Simulation summary

When an O atom (bonded to 1 In and 2 Ga; 2.77 Å from the defect) at an O vacancy (charge +2; the missing O was bonded to 1 In, 2 Ga and 1 Zn; nearest metals Ga at 2.1 Å, Ga at 2.2 Å, In at 2.5 Å, Zn at 2.8 Å and Ga at 3.7 Å) in amorphous InGaZnO4 of low density (5.53 g/cm³) is calculated with r2SCAN meta-GGA (remark: not checked against measurements; a learned potential made the glass; without the cell's charged background, about 0.2 eV higher per unit of positive charge; with the core hole its sign may differ), the initial-state O 1s core-level binding energy shift relative to the O average in the defect-free film is 0.20 eV and the O 1s BE shift (initial state only, same atom, defective minus pristine) is -0.01 eV.